Formula; System; Theory; Remark; Result
amorphous HfO₂ with 6.7 OH groups/nm²; "surface O atom (bonded to H and Hf, and to Si of the adsorbate; 2.0 Å below the adsorbate-free surface's top heavy atom; one of 2 alike) beside intact adsorbed SiF4, surface coverage 0.84 nm⁻²"; HSE06 ΔSCF on r2SCAN+rVV10 geometries; "its lab check passed, but had no case like this; one small patch, and a learned potential made the glass"; "O 1s binding energy (referenced to the vacuum level of the adsorbate-free surface, calibrated to one measured line) 536.86 eV; EB(O 1s) − EB(substrate O 1s) 2.51 eV"
(2×1)-reconstructed Si₀.₅Ge₀.₅(100) with each dimer atom capped by a single H; "O atom (in C7H7O; bonded to C, and to Si of the surface) of reacted benzaldehyde (turned into C7H7O (with H from the slab, on Si)), surface coverage 0.82 nm⁻²"; PBEsol ΔSCF on r2SCAN+rVV10 geometries; "its lab check passed, but had no case like this; one random arrangement of the alloy; other products may be lower"; O 1s binding energy (referenced to the vacuum level of the adsorbate-free surface, calibrated to one measured line) 536.48 eV
clean surface of InGaZnO₄ in the amorphous phase; "surface O atom (bonded to 3 Zn, and to Al of the adsorbate; 1.6 Å below the adsorbate-free surface's top heavy atom) beside reacted AlEt3 (split into C4H10Al (on O) and C2H5 (on Ga)), surface coverage 0.86 nm⁻²"; r2SCAN ΔSCF on r2SCAN+rVV10 geometries; "its lab check passed, but had no case like this; one small patch, and a learned potential made the glass; other products may be lower"; "O 1s binding energy (referenced to the vacuum level of the adsorbate-free surface, calibrated to one measured line) 536.84 eV; EB(O 1s) − EB(substrate O 1s) 0.80 eV; initial-state O 1s chemical shift referenced to the substrate signal 0.57 eV; relaxation contribution to the O 1s chemical shift with respect to the substrate peak 0.23 eV"
clean Si(100)-p(2×2) with buckled dimers; "O atom (in C5O5W; bonded to C; O-C 1.14 Å) of reacted W(CO)6 (split into C5O5W (on Si) and CO (on Si)), surface coverage 0.85 nm⁻²"; HSE06 ΔSCF on r2SCAN+rVV10 geometries; "its lab check passed, but had no case like this; other products may be lower; less sure, as electrons probably drifted into a level that the hole pulls down"; O 1s binding energy (referenced to the vacuum level of the adsorbate-free surface, calibrated to one measured line) 538.71 eV
hydroxylated (0001) surface of α-Al₂O₃ with a bridging OH density of 15.3 nm⁻²; "surface O atom (bonded to H and 2 Al, and to Zr of the adsorbate; donating 2 H bonds to O; level with the adsorbate-free surface's top heavy atom; one of 3 alike) beside intact adsorbed ZrI4, surface coverage 0.73 nm⁻²"; PBEsol ΔSCF on r2SCAN+rVV10 geometries; its lab check passed, but had no case like this; "O 1s binding energy (referenced to the vacuum level of the adsorbate-free surface, calibrated to one measured line) 536.03 eV; EB(O 1s) − EB(substrate O 1s) 1.69 eV"
dehydrated amorphous SiO₂ with strained, exposed Si sites and 1.4 free OH/nm²; "surface O atom (bonded to 3 Si; 3.6 Å below the adsorbate-free surface's top heavy atom) beside intact adsorbed BF3, surface coverage 0.69 nm⁻²"; PBEsol ΔSCF on r2SCAN+rVV10 geometries; "its lab check passed, but had no case like this; one small patch, and a learned potential made the glass; the surface is metastable, as it has a lower form; at best metastable, as a reacted form is lower"; "O 1s binding energy (referenced to the vacuum level of the adsorbate-free surface, calibrated to one measured line) 539.28 eV; EB(O 1s) − EB(substrate O 1s) 1.10 eV"
clean monoclinic ZrO₂(1̄11) slab; "surface O atom (bonded to H and 2 Zr; 0.1 Å above the adsorbate-free surface's top heavy atom) beside reacted hexafluoroacetylacetone (enol) (split into C5HF6O2 (on Zr) and H (on O)), surface coverage 0.75 nm⁻²"; PBEsol ΔSCF on r2SCAN+rVV10 geometries; "its lab check passed, but had no case like this; other products may be lower"; "O 1s binding energy (referenced to the vacuum level of the adsorbate-free surface, calibrated to one measured line) 536.70 eV; EB(O 1s) − EB(substrate O 1s) 1.36 eV"
clean NiSi(010) (Pnma setting, b the shortest axis); O atom (bonded to H and C, and to Ni of the surface) of intact adsorbed acetic acid, surface coverage 0.89 nm⁻²; PBEsol ΔSCF on r2SCAN+rVV10 geometries; "its lab check passed, but had no case like this; the thin slab distorts; the surface is metastable, as it has a lower form; at best metastable, as a reacted form is lower"; BE(O 1s) relative to the Fermi edge with single-line experimental calibration 532.76 eV
Mo(110)-(2×1)-O (θ = 1/2, 3-fold hollow sites); "O atom (bonded to C, and to 2 Mo of the surface; O-C 1.19 Å, O-surface Mo 2.36 to 2.58 Å) of intact adsorbed W(CO)6, surface coverage 0.89 nm⁻²"; PBEsol ΔSCF on r2SCAN+rVV10 geometries; "its lab check passed, but had no case like this; at best metastable, as a reacted form is lower"; BE(O 1s) relative to the Fermi edge with single-line experimental calibration 532.71 eV
bare C54-TiSi2(001); O atom (bonded to C and Al, and to Ti of the surface) of intact adsorbed AlMe2(OiPr), coverage 0.64 per nm²; PBEsol ΔSCF on r2SCAN+rVV10 geometries; "its lab check passed, but had no case like this; the thin slab distorts; the surface is metastable, as it has a lower form; a bond of the surface opens"; BE(O 1s) relative to the Fermi edge with single-line experimental calibration 531.95 eV
a-HfO₂ and a-SiO₂ between two TiN(001) electrodes (+1.7 O/nm²); "O atom (bonded to 3 Hf at 2.05 to 2.25 Å; 2.8 Å from the defect's centre; 4.3 Å into the amorphous HfO2 from the electrode's outer plane) at N on O's site (2.0 Å into the amorphous HfO2 from the electrode's outer plane) in a stack"; LAK ΔSCF on r2SCAN geometries; "atoms' shifts narrowly missed their lab check; one small model of the interface; the oxide's binding energies are probably too high"; O 1s XPS peak position in binding energy (EF = 0, calibrated to one measured peak) 531.30 eV
clean Ru(0001) surface; O atom (bonded to C, and to Ru of the surface) of intact adsorbed tBuCOOH, surface coverage 0.99 nm⁻²; r2SCAN ΔSCF on r2SCAN+rVV10 geometries; its lab check passed, but had no case like this; BE(O 1s) relative to the Fermi edge with single-line experimental calibration 532.20 eV
bare β-Ga₂O₃ (010) surface; "surface O atom (bonded to H and 2 Ga; 0.1 Å below the adsorbate-free surface's top heavy atom) beside reacted EtSH (split into C2H5S (on Ga) and H (on O)), surface coverage 0.73 nm⁻²"; HSE06 ΔSCF on r2SCAN+rVV10 geometries; "its lab check passed, but had no case like this; the surface is metastable, as it has a lower form; other products may be lower"; "O 1s binding energy (referenced to the vacuum level of the adsorbate-free surface, calibrated to one measured line) 538.45 eV; EB(O 1s) − EB(substrate O 1s) 2.16 eV"
clean TiN(100) surface; "O atom (in OH; bonded to H, and to Ti of the surface; donating an H bond to O) of reacted MeSO3H (split into CH3O2S (on Ti) and OH (on Ti)), surface coverage 0.86 nm⁻²"; PBEsol ΔSCF on r2SCAN+rVV10 geometries; "its lab check passed, but had no case like this; other products may be lower"; BE(O 1s) relative to the Fermi edge with single-line experimental calibration 530.81 eV